Calculated properties

V2Ag2MgBaO8 in P-3, No. 147, -0.8% uniaxial strain along [0001]; TASK; theoretical energy gap 3.6 eV
CuAgAs2O4 in P1; HSE06 hybrid DFT; theoretical energy gap 3.4 eV
LaYO3 (lanthanum yttriate) in Imma, No. 74, +2% biaxial strain in the (100) plane, other dimensions held; WC; theoretical energy gap 3.4 eV
BeZnTe2 in I-42d; r2SCAN meta-GGA; theoretical energy gap 2.4 eV
PbB2SnO6 in R-3, No. 148; HSE06 hybrid DFT; theoretical energy gap 5.0 eV
AuSrAs in P-6m2, No. 187, +2.4% biaxial strain in the (0001) plane, other dimensions held; HSE06 hybrid DFT; theoretical energy gap 0.0 eV
Hg3Zn2S5 in R3m; HSE06 hybrid DFT; theoretical energy gap 1.0 eV
ordered ScSn0.75Ge0.25 in Pmm2, No. 25, on the lattice of Sc4Ga3Ge; r2SCAN meta-GGA; theoretical energy gap 0.0 eV
AlFe2S2 in I4/mmm, No. 139; DFT (PBEsol); theoretical energy gap 0.0 eV
Pb5S6 in C2/m, No. 12; DFT (PBEsol); theoretical energy gap 0.0 eV
Hf4Zr2GaBi2 in Amm2; HSE06 hybrid DFT; theoretical energy gap 0.0 eV
Bi3SnGaZn in Imm2, No. 44; HSE06 hybrid DFT; theoretical energy gap 0.0 eV
U3Si (triuranium silicide) in I4/mcm, No. 140, +1.6% biaxial strain in the (100) plane; r2SCAN meta-GGA; theoretical energy gap 0.0 eV [experiment: unstrained U3Si (I4/mcm): band gap = 0 eV (metallic, no gap)]
HgBr (mercury monobromide) in I4/mmm, No. 139; DFT-LDA; theoretical energy gap 2.1 eV
CsICl6 in R-3, No. 148; HSE06 hybrid DFT; theoretical energy gap 3.3 eV
rhombohedral potassium metaniobate in R3m, No. 160, +0.75% shear strain between [11-20] and [1-100]; HSE06 hybrid DFT; theoretical energy gap 3.9 eV
ordered Cs0.5Rb0.5HCl2 in I422, No. 97; mBJ; theoretical energy gap 8.0 eV
AlN in F-43m; r2SCAN meta-GGA; theoretical energy gap 3.9 eV [experiment: band gap = 5.34 eV (zincblende)]
ordered Zr0.375Hf0.625Si in Pm, No. 6; WC; theoretical energy gap 0.0 eV
ZnSc2GeN4 in I-42m; B1WC; theoretical energy gap 3.4 eV
SnVTeS2Se in Cm, No. 8; HSE06 hybrid DFT; theoretical energy gap 0.0 eV
PtIrFe6Ti8 in I4/mmm, No. 139, -3% biaxial strain in the (110) plane; HSE06 hybrid DFT; theoretical energy gap 0.0 eV
Ga4CdAs4Se in Cm, No. 8, on the lattice of CdGa4P4Se; DFT-LDA; theoretical energy gap 0.8 eV
Re2V in Fd-3m, No. 227; SCAN+rVV10; theoretical energy gap 0.0 eV
ordered CuIn0.5Al0.5SSe in P1, No. 1, at 3 GPa; HSE06 hybrid DFT; theoretical energy gap 1.9 eV
Na4TeO5 in I4, No. 79, +1% biaxial strain in the (110) plane; TPSSh; theoretical energy gap 3.0 eV
CF4 (perfluoromethane) in Cmc2_1, No. 36; HSE06+D3; theoretical energy gap 11.7 eV
ordered Hg0.375Mg0.625S0.875Se0.125 in P3m1, No. 156, -1% biaxial strain in the (0001) plane; rSCAN; theoretical energy gap 0.9 eV
Sc4CAs2 in I4/mmm, No. 139, on the lattice of Sc4CSb2; WC; theoretical energy gap 0.0 eV
SiCl2F3I in Cmce, No. 64, at 2 GPa; HSE06+D3(BJ); theoretical energy gap 3.3 eV
FeTi4C2N3 in R3m, No. 160; PBEsol+DMFT; theoretical energy gap 0.0 eV
BaSnCl4 in P4/mmm; DFT (PBEsol); theoretical energy gap 2.4 eV